First-principles data

When AgCdInF6 (space group P4_2nm, #102) is calculated with DFT-r2SCAN, the nearest neighbours (In–F) is 2.08 Å, the nearest neighbours (Cd–F) is 2.21 Å and the nearest neighbours (Ag–F) is 2.36 Å.

We ran r2SCAN+rVV10 on SnSbTe2 (space group P4/mmm, #123) and found that its absorption of a small sphere in water (400 to 700 nm) is 9.7 μm²/μm³ and its absorption of a small sphere in water (700 to 1350 nm) is 1.9 μm²/μm³.

We ran r2SCAN+rVV10 on trimethylamine borane (space group P2_1/c, #14) and found that its energy of formation is -0.2 eV/atom.

When Cs3NaZn2H8 (space group P-3m1, #164) is calculated with r2SCAN shifted to the HSE06 gap, the refractive index at long wavelengths is 1.75, the electronic permittivity is 3.08, the refractive index at 589 nm is 1.80, the birefringence at long wavelengths is 0.015, the birefringence at 589 nm is 0.018 and the Abbe number is 24.

We ran DFT-r2SCAN on Ba2Mg16Al (space group R3m, #160) and found that its mean Bader basin volume (Ba) is 32.0 Å³, its mean Bader basin volume (Mg) is 22.4 Å³ and its mean Bader basin volume (Al) is 45.2 Å³.

When Hf2Rh3Sn2 (space group R3m, #160) is calculated with DFT-r2SCAN, the energy of formation is -0.8 eV/atom.

When CsRbAgP (space group Ama2) is calculated with r2SCAN+rVV10, the electron mass (along a) is 0.40 m_e, the electron mass (along c) is 0.60 m_e and the electron mass (along b) is 0.78 m_e.

When CrCo3 (space group Pmmn, #59) is calculated with DFT-r2SCAN, the absorption of a small sphere in water (400 to 700 nm) is 9.5 μm²/μm³ and the absorption of a small sphere in water (700 to 1350 nm) is 2.8 μm²/μm³.